DFT results

| Crystal | Symmetry | System | Functional | Remark | Result |
|---|---|---|---|---|---|
| beta-Si3N4 | P63/m | C on N's site next to P on Si's site, charge +1, Cs symmetry | r2SCAN meta-GGA | - | average distance between the defect P atom and 3 neighboring N atoms 1.663 Å; C–P bond length at the defect 1.741 Å; net spin magnetic moment 1 Bohr magnetons |
| B-Nb2O5 | C2/c | Ru on Nb's site | HSE06 hybrid DFT | less sure for a partly filled d or f shell; the host's gap is unsure | E(2−/3−) - E_VBM 3.63 eV; E_CBM - E(2−/3−) 0.54 eV |